DFT results

At the vdW-DF3-opt2 level, VTa (P4/nmm) (superlattice period 2 + 2) shows an average volume per atom of 15.5 Å3/atom.
At the DFT-r2SCAN level, Bi2Sr2O7 (Imma) (-2.4% strain applied along the [001] axis) shows an E_strained − E_unstrained of 4.607 meV/atom and an axial stress under uniaxial loading (tensile positive) of -4.083 GPa.
According to HSEsol, Au2CaSe2 (P-3m1) (remark: doubtful: the k-points may have missed a band edge, or a crossing of bands) has a calculated E_g of 0.20 eV.
At the r²SCAN+SOC level, In2Cd2Zn3S8 (F222) (biaxial ε_∥ = -1.2%, (001) plane) shows an average volume per atom of 22.9 Å3/atom.
According to DFT-PBEsol, Cu2BaS2 (I41/amd) has a static relative permittivity of 14.0.
At the DFT (LDA) level, rock-salt LiBr shows an isotropic shear modulus μ (Hill approximation) of 22.01 GPa, an aggregate Young's modulus Y (VRH) of 54.16 GPa, an elastic stiffness coefficient c11 of 62.58 GPa, an elastic stiffness coefficient c12 of 18.95 GPa, an elastic stiffness coefficient c44 of 22.14 GPa and a highest zone-center phonon frequency of the computed cell of 223.6 1/cm. Experiment gives LiBr (Fm-3m) a shear modulus of 14.7 GPa (rock salt, 300 K, Hill average of single-crystal elastic constants, ultrasonic pulse), a Young's modulus of 37.67 GPa (NaCl structure, polycrystal, 298 K, Voigt-Reuss-Hill average of single-crystal constants, from single-crystal elastic constants), a C11 of 39.4 GPa (single crystal, 298 K), a C12 of 18.8 GPa (rock salt, single crystal) and a C44 of 19.3 GPa (rocksalt).
According to DFT-PBEsol, Cu2LiSr (R-3m) has an average volume per atom of 20.5 Å3/atom.
According to DFT-HSE06, Ti3NbCu2 (P4/mmm) (on the lattice of Ti3NbPd2) has a calculated E_g of 0.00 eV.
According to DFT-HSE06, Au4SnSb (C2/m) has an average volume per atom of 21.2 Å3/atom.
At the MACE-MPA-0 (machine-learned potential) level, Ag2Au (I4/mmm) (+3% biaxial strain in the (001) plane) shows an E_strained − E_unstrained of 5.667 meV/atom and a mean in-plane normal stress in the tension-positive convention of 1.433 GPa.
At the DFT-r2SCAN level, AuPdCa2P2 (Amm2) (remark: doubtful) shows an average DOS within approximately ±0.4 eV of the Fermi level of 0.243 states/eV per atom.
At the r²SCAN+rVV10 level, InTa2 (I4/mmm) shows an average DOS within approximately ±0.2 eV of the Fermi level of 0.660 states/eV per atom and an average Fermi velocity of 4.263 10⁵ m/s.
At the DFT (LDA) level, ZnRh2Co (Cmmm) (in the IrRh2Zn lattice) shows an average DOS within approximately ±0.2 eV of the Fermi level of 1.481 states/eV per atom, an average Fermi velocity of 2.629 10⁵ m/s, a spin polarization around the Fermi energy of -23.99 % and a max. atomic spin moment m_s of 1.271 μ_B.
At the RS-DDH level, Sc2InYB2N6 (Cm) shows a calculated E_g of 1.57 eV.
According to DFT-HSE06, MnFe2Co3 (P4/mmm) has an average DOS within approximately ±0.2 eV of the Fermi level of 0.223 states/eV per atom, a spin polarization around the Fermi energy of -11.43 %, an isotropic shear modulus μ (Hill approximation) of 115.8 GPa, an aggregate Young's modulus Y (VRH) of 272.8 GPa, an elastic stiffness coefficient c11 of 255.5 GPa and an elastic stiffness coefficient c12 of 85.61 GPa.
At the DFT-r2SCAN level, ordered GaP0.8Sb0.2 (Imm2) shows a mass per unit volume of 4.537 g/cc, an average nearest-neighbor distance of 2.385 Å, an a-axis length of 3.949 Å, a unit-cell parameter b of 19.76 Å, a c-axis length of 5.575 Å and a ⟨d_NN⟩ (Ga site, 4-fold coordination) of 2.421 Å.